DFT results

According to GGA-PBEsol, Hf2TiMo3N6 in P1 has a density of states N(E) averaged over approximately E_F ± 0.4 eV of 0.298 states/eV per atom.